DFT results

According to vdW-DF, TiPdIn(10-10) surface in P-62m (film 4.4 angstroms in thickness) has a total magnetic moment per atom of 0.21 Bohr magnetons per atom.

According to MS1, Rh2CoSn(100) surface in I4/mmm (film 6.0 angstroms in thickness) has a total magnetic moment per atom of 0.62 Bohr magnetons per atom.

According to DFT (r2SCAN), Ni8N(111) surface in Fm-3m (film 12.3 angstroms in thickness) has a total magnetic moment per atom of 0.48 Bohr magnetons per atom.

At the DFT (r2SCAN) level, Fe5Pt2PdNi2(110) surface in Pmmm (film 4.3 angstroms in thickness) shows a total magnetic moment per atom of 1.83 Bohr magnetons per atom.

According to HSEsol, the (100) surface of CaVAs2O8 in C2/m (4.0 Å film) has a total magnetic moment per atom of 0.08 Bohr magnetons per atom.

According to optB88-vdW, Fe4Co(010) surface in Fmmm (film 5.9 angstroms in thickness) has a total magnetic moment per atom of 2.42 Bohr magnetons per atom.

According to sX-LDA, V2FeS4 in C2/m has a total magnetic moment per atom of 0.57 Bohr magnetons per atom.

At the DFT (LDA) level, CaCo2B2N in I4/mmm shows a total magnetic moment per atom of 0.09 Bohr magnetons per atom.

At the vdW-DF-cx level, CsCuF3 in P4/mbm shows a total magnetic moment per atom of 0.00 Bohr magnetons per atom.

According to DFT-PBEsol, Nb2RuCo3(10-10) surface in P63/mmc (film 4.1 angstroms in thickness) has a total magnetic moment per atom of 0.14 Bohr magnetons per atom.

At the DFT (LDA) level, Sc2TiMnSi2 in P-4m2 shows a total magnetic moment per atom of 0.06 Bohr magnetons per atom.

According to DFT-PBEsol, VMoRu(100) surface in P4/nmm (film 4.5 angstroms in thickness) has a total magnetic moment per atom of 0.24 Bohr magnetons per atom.

At the HSE12 level, CrCoP in Pnma shows a total magnetic moment per atom of 1.33 Bohr magnetons per atom.

According to DFT (r2SCAN), ZrMnPt2(100) surface in I-4m2 (film 3.9 angstroms in thickness) has a total magnetic moment per atom of 1.22 Bohr magnetons per atom.

According to DFT (r2SCAN), Rh6CoCuGa8 in I4/mmm has a total magnetic moment per atom of 0.09 Bohr magnetons per atom.

According to DFT-PBEsol, ordered Mn2Ga0.5Al0.5(100) surface in Cmmm (film 5.8 angstroms in thickness) (remark: doubtful) has a total magnetic moment per atom of 0.01 Bohr magnetons per atom.

At the r²SCAN+rVV10 level, the (11-20) surface of Co2PtNiCu4 in P3m1 (3.8 Å film) shows a total magnetic moment per atom of 0.63 Bohr magnetons per atom.

At the hybrid DFT (HSE06) level, GdAl2Si2(11-20) surface in P-3m1 (film 8.3 angstroms in thickness) shows a total magnetic moment per atom of 1.57 Bohr magnetons per atom.

At the BEEF-vdW level, the (110) surface of Co4PdAl5 in P4/mmm (6.0 Å film) shows a total magnetic moment per atom of 0.18 Bohr magnetons per atom.

At the DFT-PBEsol level, Cs2MnF2Cl4(100) surface in I4/mmm (film 10.3 angstroms in thickness) shows a total magnetic moment per atom of 0.33 Bohr magnetons per atom.

According to DFT (r2SCAN), a thin (101)-oriented layer of BaCo2N2 (about 8 Å thick, orientation given in the ordered crystal's axes, with copper in place of the outermost cobalt) (remark: doubtful) has a total magnetic moment per atom of 0.13 Bohr magnetons per atom.

At the DFT-PBEsol level, FePdNi(100) surface in I4mm (film 6.5 angstroms in thickness) shows a total magnetic moment per atom of 1.37 Bohr magnetons per atom.

According to TASK, a two-dimensional structure of MnGeSe4 in P2/m (layer count 2) has a total magnetic moment per atom of 0.47 Bohr magnetons per atom.

According to HSE12, a sheet of FePd2O6 in P-31m (1 layer) has a total magnetic moment per atom of 0.22 Bohr magnetons per atom.